First-principles data

At the PBE level, C2GeSi3 (Cm) shows an electronic DOS in a window of about ±0.4 eV centered on the Fermi energy of 0.148 states/eV per atom.

As measured, Mn3ZnC (cubic, Pm-3m) has an ordered moment of 1.6 μB (for Mn, ferromagnetic cubic phase, between 233 K and 380 K). According to PBE, antiperovskite Mn3ZnC (Pm-3m) (spins alternating (111) planes) has an electronic DOS in a window of about ±0.4 eV centered on the Fermi energy of 0.907 states/eV per atom, a largest atomic spin magnetic moment of 1.850 Bohr magnetons and an energy relative to the FM-initialized state of 40.70 meV per Mn atom.

According to r²SCAN+rVV10, N7NbTi4Zr2 (R-3m) ((0001) biaxial strain, ε_∥ = +1.5%, ε_⊥ = 0) has an electronic DOS in a window of about ±0.4 eV centered on the Fermi energy of 0.402 states/eV per atom, an E(ε) − E(0) of 8.858 meV per atom and an average in-plane stress (tensile positive) of 9.210 GPa.

At the PBE level, Co3S4 (Fd-3m) (+1.2% [110]/[001] shear strain) shows an electronic DOS in a window of about ±0.4 eV centered on the Fermi energy of 0.663 states/eV per atom, an E(ε) − E(0) of 0.322 meV per atom and a shear stress σ_s of 0.619 GPa.

At the LDA level, Co3Nb2Ta (P4/mmm) (without spin polarization) shows an electronic DOS in a window of about ±0.4 eV centered on the Fermi energy of 1.083 states/eV per atom.

At the r2SCAN level, C3N3Nb2Ta4 (P-62m) shows an electronic DOS in a window of about ±0.4 eV centered on the Fermi energy of 0.476 states/eV per atom.

According to vdW-DF-cx, Mo3ReS4Se4 (Pm) has an electronic DOS in a window of about ±0.4 eV centered on the Fermi energy of 0.271 states/eV per atom.

According to RPBE, Mn2FeO3 (P-3m1) has an electronic DOS in a window of about ±0.4 eV centered on the Fermi energy of 0.364 states/eV per atom and a largest atomic spin magnetic moment of 4.426 Bohr magnetons.